| Formula | Functional | Remark | Energy change on exchange with a surface atom [eV] |
|---|---|---|---|
| a single Ti adatom on Al(111) under 3% of biaxial tension | r²SCAN+rVV10 | - | -1.967 |
| isolated V adatom on Pd(100) | GGA-PBEsol | the adatom is metastable, as it's lower once it enters or rearranges the surface | -0.478 |